Crystal; Symmetry; Functional; Result
olivine LiInGeO₄; -; DFT (r2SCAN); "elongation of the equilibrium shape 1.17; flatness of the equilibrium shape 1.07; share of the equilibrium shape on its main form of face 29 %; mean surface energy of the equilibrium shape 1.123 J/m²; formation energy of a 5 nm particle -1.872 eV per atom; sphericity of the equilibrium shape 0.93"
Sc₄SiN₃; P6₃/mmc; DFT (r2SCAN); "elongation of the equilibrium shape 1.61; flatness of the equilibrium shape 1; share of the equilibrium shape on its main form of face 55 %; mean surface energy of the equilibrium shape 1.738 J/m²; formation energy of a 5 nm particle -1.593 eV per atom; sphericity of the equilibrium shape 0.91"
YMgO; Cmce; DFT (r2SCAN); "elongation of the equilibrium shape 1.02; flatness of the equilibrium shape 1.16; mean surface energy of the equilibrium shape 0.84 J/m²; formation energy of a 5 nm particle -1.981 eV per atom"
EuZnIn₃; I4mm; r2SCAN+rVV10; "elongation of the equilibrium shape 1.16; flatness of the equilibrium shape 1; share of the equilibrium shape on its main form of face 48 %; mean surface energy of the equilibrium shape 0.899 J/m²; formation energy of a 5 nm particle -0.252 eV per atom; sphericity of the equilibrium shape 0.96"
SrO₂; I4/mmm; r2SCAN+rVV10; "elongation of the equilibrium shape 1; flatness of the equilibrium shape 1.64; share of the equilibrium shape on its main form of face 55 %; mean surface energy of the equilibrium shape 0.634 J/m²; formation energy of a 5 nm particle -2.081 eV per atom"
Ca₆Mg₂Cd; P4₂/mnm; r2SCAN+rVV10; "elongation of the equilibrium shape 1.07; flatness of the equilibrium shape 1; share of the equilibrium shape on its main form of face 32 %; mean surface energy of the equilibrium shape 0.661 J/m²; formation energy of a 5 nm particle 0.061 eV per atom; sphericity of the equilibrium shape 0.95"
TiNiSi-type MnCoGe; -; DFT (r2SCAN); "elongation of the equilibrium shape 1.07; flatness of the equilibrium shape 1.14; share of the equilibrium shape on its main form of face 39 %; mean surface energy of the equilibrium shape 1.54 J/m²; formation energy of a 5 nm particle -0.062 eV per atom; sphericity of the equilibrium shape 0.94"
La₅PSe₄; I4/mmm; r2SCAN+rVV10; "elongation of the equilibrium shape 1; flatness of the equilibrium shape 1.17; share of the equilibrium shape on its main form of face 63 %; mean surface energy of the equilibrium shape 0.72 J/m²; formation energy of a 5 nm particle -2.024 eV per atom; share of the equilibrium shape on {001} 36.9 %"
Bi₃Te₄; R3̄m; rev-vdW-DF2; "elongation of the equilibrium shape 1; flatness of the equilibrium shape 2; share of the equilibrium shape on its main form of face 35 %; mean surface energy of the equilibrium shape 0.31 J/m²; formation energy of a 5 nm particle -0.071 eV per atom; sphericity of the equilibrium shape 0.87"
Zr₂GeAsTe₂; P4̄m2; r2SCAN+rVV10; "elongation of the equilibrium shape 1; flatness of the equilibrium shape 4.851; share of the equilibrium shape on its main form of face 68 %; mean surface energy of the equilibrium shape 0.47 J/m²; formation energy of a 5 nm particle -0.847 eV per atom; sphericity of the equilibrium shape 0.63"
CoFeTi₄S₈; P1̄; DFT (r2SCAN); "elongation of the equilibrium shape 1.04; flatness of the equilibrium shape 1.337; mean surface energy of the equilibrium shape 0.56 J/m²; formation energy of a 5 nm particle -1.253 eV per atom; sphericity of the equilibrium shape 0.86"
GdScO3; Pnma; DFT (r2SCAN); "elongation of the equilibrium shape 1.066; flatness of the equilibrium shape 1.03; mean surface energy of the equilibrium shape 1.37 J/m²; formation energy of a 5 nm particle -3.659 eV per atom"
HfTi₄N₄; I4/m; DFT (r2SCAN); "elongation of the equilibrium shape 1; flatness of the equilibrium shape 1.016; share of the equilibrium shape on its main form of face 66 %; mean surface energy of the equilibrium shape 1.60 J/m²; formation energy of a 5 nm particle -1.601 eV per atom; sphericity of the equilibrium shape 0.81"
ZnTi4N3; P63/mmc; DFT (r2SCAN); "elongation of the equilibrium shape 1.13; flatness of the equilibrium shape 1; share of the equilibrium shape on its main form of face 45 %; mean surface energy of the equilibrium shape 1.93 J/m²; formation energy of a 5 nm particle -1.373 eV per atom; sphericity of the equilibrium shape 0.92"
Hf₂ZrC₂; R3̄m; DFT (r2SCAN); "elongation of the equilibrium shape 1; flatness of the equilibrium shape 1.27; share of the equilibrium shape on its main form of face 44 %; mean surface energy of the equilibrium shape 1.97 J/m²; formation energy of a 5 nm particle -0.614 eV per atom; sphericity of the equilibrium shape 0.87"
ScV2O4; I41/amd; DFT (r2SCAN); "elongation of the equilibrium shape 1.169; flatness of the equilibrium shape 1; share of the equilibrium shape on its main form of face 47 %; mean surface energy of the equilibrium shape 1.48 J/m²; formation energy of a 5 nm particle -2.813 eV per atom; sphericity of the equilibrium shape 0.91"